Calculated properties

| crystal | symmetry | system | theory | remark | result |
|---|---|---|---|---|---|
| orthorhombic Al$_{2}$V$_{2}$FeMn$_{3}$ | Fmmm | - | DFT (r2SCAN) | doubtful | D(E) averaged from about 0.2 eV below to about 0.2 eV above E$_{F}$ 0.595 states/eV per atom; spin polarisation of the electronic states near the Fermi level -12.02 %; max. atomic spin moment m$_{s}$ 3.279 μ_B |
| trigonal Ga$_{6}$Au$_{3}$Pd | P3m1 | using the PdAu$_{3}$Sn$_{6}$ cell parameters | DFT (PBEsol) | - | D(E) averaged from about 0.2 eV below to about 0.2 eV above E$_{F}$ 0.482 states/eV per atom |
| hexagonal CuPd$_{5}$ | P$\bar{6}$m2 | - | DFT (PBEsol) | - | D(E) averaged from about 0.2 eV below to about 0.2 eV above E$_{F}$ 1.680 states/eV per atom; G$_{H}$ 52.92 GPa; Hill Young's modulus E$_{H}$ 145.7 GPa; elastic stiffness coefficient c$_{11}$ 288.6 GPa; elastic stiffness coefficient c$_{12}$ 174.3 GPa; elastic stiffness coefficient c$_{13}$ 134.1 GPa |
| NiAs-type SnIr | - | - | DFT (r2SCAN) | - | D(E) averaged from about 0.2 eV below to about 0.2 eV above E$_{F}$ 0.374 states/eV per atom; average Fermi velocity 8.183 10⁵ m/s |
| tetragonal Cd$_{4}$Sb$_{2}$Se | I4/mmm | using the Cd$_{4}$Sb$_{2}$S cell parameters | WC | - | D(E) averaged from about 0.2 eV below to about 0.2 eV above E$_{F}$ 0.449 states/eV per atom |
| Ag3Pd2Sn | C2 | - | AM05 | - | D(E) averaged from about 0.2 eV below to about 0.2 eV above E$_{F}$ 0.355 states/eV per atom |
| Sc4AgGa2In | R-3m | at 16 GPa | DFT (r2SCAN) | - | D(E) averaged from about 0.2 eV below to about 0.2 eV above E$_{F}$ 0.735 states/eV per atom |
| orthorhombic Zn$_{4}$FeRu | Pmmm | - | WC | - | D(E) averaged from about 0.2 eV below to about 0.2 eV above E$_{F}$ 0.569 states/eV per atom; spin polarisation of the electronic states near the Fermi level -32.63 %; max. atomic spin moment m$_{s}$ 2.114 μ_B |